Computed values

| crystal | system | theory | Bader charge on the reacting W atom in the transition state [e] | Bader charge on the reacting C atom in the transition state [e] | Bader charge on the reacting H atom in the transition state [e] |
|---|---|---|---|---|---|
| bare W(110) surface | reaction Ru(EtCp)2 → C14H17Ru* + H* (by C-H scission; Ru(EtCp)2 = bis(ethylcyclopentadienyl)ruthenium) at a full inhibitor layer of butanal (bound by butanal → C4H7O* + ½ H2; 4.0 per nm²), A = 1.48 nm² per cell | r2SCAN+rVV10 | 0.27 | -0.27 | -0.17 |